Relaxed structures from a DFT study of the aqueous cleavage of the Si-N bond of Si(CH3)(NH2)2-NHSiH3 (a cluster model of SiCN) by H2F3⁻; 3 further explicit waters

They can include metastable forms and fragments. Learned potentials proposed many of the starting structures.

The reactants' complex (1 C, 3 F, 19 H, 3 N, 3 O and 2 Si atoms, charge -1, singlet), relaxed in B3LYP-D4 in a continuum of water:
31
pbc="F F F"
C -0.356 0.942 -3.07
Si 0.343 0.27 -1.501
N 2.018 0.033 -1.605
N -0.037 1.544 -0.222
N -0.383 -1.132 -0.852
Si 0.232 -2.749 -0.833
F 0.927 0.782 2.16
F -2.683 1.566 0.76
F -2.791 -0.716 0.878
O -1.164 2.281 2.985
O 2.972 -0.629 1.309
O -0.694 -1.303 2.645
H -1.437 1.125 -2.959
H 0.129 1.892 -3.348
H -0.212 0.224 -3.893
H 2.579 0.539 -2.286
H 2.556 -0.217 -0.772
H 0.404 1.285 0.703
H -1.052 1.645 -0.019
H -1.274 -1.014 -0.355
H 0.712 -3.157 -2.178
H 1.367 -2.934 0.111
H -0.871 -3.648 -0.413
H 0.31 2.475 -0.48
H -2.765 0.392 0.824
H -0.36 1.756 2.764
H -1.776 2.079 2.248
H 2.201 -0.103 1.651
H 2.638 -1.536 1.239
H -1.452 -1.144 2.05
H -0.082 -0.551 2.461

The products' complex (1 C, 3 F, 19 H, 3 N, 3 O and 2 Si atoms, charge -1, singlet), relaxed in B3LYP-D4 in a continuum of water:
31
pbc="F F F"
C -2.342 -1.314 -2.168
Si -1.325 -1.057 -0.62
N -0.375 -2.263 0.185
N 0.294 -0.615 -1.738
N -0.004 2.233 2.145
Si -1.595 2.836 1.807
F -2.618 -1.276 0.483
F 2.563 0.229 -0.281
F -1.183 0.516 -0.115
O 1.88 2.77 0.027
O 1.31 -0.629 1.9
O 3.483 -2.145 -0.875
H -3.305 -1.8 -1.957
H -2.551 -0.339 -2.641
H -1.798 -1.922 -2.908
H 0.39 2.513 3.044
H 0.421 -2.698 -0.277
H 0.075 0.137 -2.396
H 0.612 -1.406 -2.306
H 2.166 1.834 -0.122
H -1.742 3.221 0.383
H -1.76 4.06 2.634
H -2.696 1.895 2.144
H 3.146 -1.238 -0.643
H -0.866 -2.945 0.759
H 1.229 2.696 0.765
H 0.194 1.239 1.995
H 1.841 -0.27 1.145
H 0.68 -1.232 1.442
H 2.763 -2.741 -0.624
H 1.112 -0.291 -1.185

An intermediate (1 C, 3 F, 19 H, 3 N, 3 O and 2 Si atoms, charge -1, singlet), relaxed in B3LYP-D4 in a continuum of water:
31
pbc="F F F"
C -1.786 1.433 -1.035
Si -1.048 0.146 0.096
N 0.343 -0.334 -1.254
N 0.395 0.677 1.135
N -1.557 -1.512 0.179
Si -2.945 -2.08 1.061
F 1.704 2.781 0.17
F 2.388 -1.134 0.545
F -2.072 0.54 1.435
O 1.409 2.225 -2.324
O 0.809 -2.912 1.625
O 3.802 1.105 0.261
H -2.843 1.613 -0.79
H -1.711 1.151 -2.096
H -1.246 2.387 -0.909
H 1.132 -0.854 -0.833
H -0.041 -0.9 -2.017
H 0.844 1.571 0.778
H 1.167 -0.026 1.116
H 1.547 2.499 -1.369
H -3.147 -3.496 0.655
H -2.731 -2.049 2.528
H -4.193 -1.334 0.756
H -1.251 -2.14 -0.564
H 0.748 0.51 -1.698
H 2.3 2.12 -2.686
H 3.329 0.242 0.363
H 1.484 -2.29 1.24
H -0.029 -2.544 1.289
H 3.073 1.771 0.235
H 0.127 0.837 2.11

An intermediate (1 C, 3 F, 19 H, 3 N, 3 O and 2 Si atoms, charge -1, singlet), relaxed in B3LYP-D4 in a continuum of water:
31
pbc="F F F"
C -2.217 1.475 -0.7
Si -0.773 0.667 0.261
N 0.018 -0.06 -1.415
N 0.832 -0.042 1.218
N -1.596 -0.951 0.574
Si -2.377 -1.33 2.061
F 0.3 2.061 -0.002
F 2.193 -1.656 -0.651
F -1.2 1.315 1.801
O 4.028 0.165 -1.086
O 0.155 -3.188 0.081
O 2.457 2.475 -1.54
H -1.966 2.465 -1.114
H -3.09 1.604 -0.039
H -2.551 0.844 -1.543
H -0.664 -0.635 -1.916
H 0.276 0.699 -2.051
H 0.561 -0.584 2.042
H 1.415 0.728 1.553
H 3.503 0.98 -1.239
H -2.95 -2.703 1.974
H -1.386 -1.322 3.17
H -3.5 -0.436 2.466
H -2.179 -1.222 -0.222
H 0.861 -0.649 -1.28
H 3.348 -0.541 -0.927
H 2.885 3.287 -1.231
H 0.974 -2.716 -0.211
H -0.464 -2.443 0.287
H 1.669 2.366 -0.961
H 1.436 -0.655 0.642

An intermediate (1 C, 3 F, 19 H, 3 N, 3 O and 2 Si atoms, charge -1, singlet), relaxed in B3LYP-D4 in a continuum of water:
31
pbc="F F F"
C 2.585 -1.05 0.326
Si 1.337 0.253 -0.197
N 0.304 0.024 1.555
N 1.531 1.935 0.26
N -0.103 -0.267 -1.054
Si -0.368 -0.032 -2.748
F 2.127 0.559 -1.719
F -2.796 -1.049 0.469
F -1.41 -2.442 1.633
O -0.014 -3.214 -0.61
O -0.996 3.158 -0.265
O -2.775 1.523 1.175
H 3.524 -0.556 0.629
H 2.824 -1.709 -0.523
H 2.254 -1.681 1.165
H -2.787 0.562 0.947
H 0.908 0.173 2.368
H 2.241 2.455 -0.253
H 1.584 2.183 1.247
H -0.971 -0.378 -0.526
H -1.78 -0.423 -3.016
H 0.502 -0.892 -3.589
H -0.206 1.37 -3.216
H -2.119 -1.759 1.064
H -0.102 -0.915 1.659
H -0.496 -3.105 0.236
H 0.079 -2.285 -0.909
H -0.105 2.747 -0.127
H -1.607 2.577 0.238
H -2.691 1.555 2.139
H -0.475 0.686 1.64

An intermediate (1 C, 3 F, 19 H, 3 N, 3 O and 2 Si atoms, charge -1, singlet), relaxed in B3LYP-D4 in a continuum of water:
31
pbc="F F F"
C -2.431 -1.545 -0.824
Si -0.944 -1.063 0.199
N 0.219 -2.104 0.946
N 0.201 -1.015 -1.437
N -0.66 0.775 0.26
Si -1.617 1.782 1.399
F -1.808 -0.936 1.693
F 1.92 1.544 0.652
F -0.743 1.492 -2.271
O 3.033 -0.338 -0.782
O 1.883 -0.312 2.575
O 1.451 2.846 -1.685
H -2.194 -2.39 -1.491
H -3.294 -1.819 -0.202
H -2.729 -0.7 -1.469
H 0.359 0.989 0.441
H 0.883 -2.637 0.389
H 0.143 -1.89 -1.966
H 1.203 -0.846 -1.244
H 3.368 -0.993 -0.153
H -3.054 1.525 1.187
H -1.306 3.185 1.035
H -1.185 1.524 2.784
H 0.627 2.368 -1.964
H -0.084 -2.645 1.754
H 2.664 0.392 -0.215
H -0.785 1.146 -0.736
H 1.353 -0.962 2.06
H 1.962 0.445 1.946
H 1.678 2.428 -0.823
H -0.113 -0.247 -2.057

An intermediate (1 C, 3 F, 19 H, 3 N, 3 O and 2 Si atoms, charge -1, singlet), relaxed in B3LYP-D4 in a continuum of water:
31
pbc="F F F"
C -1.987 1.564 -1.126
Si -0.483 0.998 -0.099
N 0.176 -0.152 -1.567
N 1.055 0.323 0.901
N -1.49 -0.537 0.635
Si -2.467 -0.243 2.103
F 0.572 2.238 -0.664
F 2.905 -0.426 -1.148
F -0.873 1.903 1.305
O 3.033 2.037 -1.99
O 2.477 -2.877 -0.192
O 0.325 -2.366 1.282
H -2.421 0.737 -1.714
H -1.716 2.36 -1.837
H -2.789 1.955 -0.481
H 1.202 -0.331 -1.523
H -0.284 -1.065 -1.626
H 1.259 0.927 1.699
H 1.903 0.271 0.316
H 2.185 2.315 -1.597
H -3.228 -1.49 2.368
H -1.552 0.013 3.232
H -3.42 0.863 1.891
H -2.103 -0.897 -0.106
H -0.001 0.311 -2.463
H 3.08 1.083 -1.714
H -0.821 -1.358 0.881
H 2.678 -1.981 -0.557
H 1.675 -2.728 0.395
H 0.202 -2.798 2.139
H 0.909 -0.65 1.257

An intermediate (1 C, 3 F, 19 H, 3 N, 3 O and 2 Si atoms, charge -1, singlet), relaxed in B3LYP-D4 in a continuum of water:
31
pbc="F F F"
C -1.918 -2.127 -1.246
Si -1.147 -0.72 -0.207
N -0.394 -1.773 1.089
N 0.53 -0.775 -1.285
N -0.274 0.85 0.806
Si -1.363 2.043 1.566
F -2.563 -0.349 0.718
F 1.783 1.736 -0.908
F -1.619 0.544 -1.331
O -0.27 2.791 -2.174
O 2.355 -1.802 1.393
O 3.353 0.808 0.909
H -1.198 -2.95 -1.401
H -2.792 -2.562 -0.734
H -2.25 -1.794 -2.243
H 0.317 0.43 1.532
H -0.634 -2.757 0.953
H 1.126 -1.558 -1.009
H 1.106 0.085 -1.23
H -0.881 2.059 -1.959
H -2.393 2.493 0.614
H -0.536 3.212 1.963
H -1.95 1.447 2.784
H 2.792 1.195 0.176
H -0.74 -1.541 2.023
H 0.569 2.487 -1.745
H 0.406 1.327 0.185
H 1.355 -1.763 1.277
H 2.677 -0.894 1.208
H 4.251 0.766 0.549
H 0.299 -0.908 -2.272
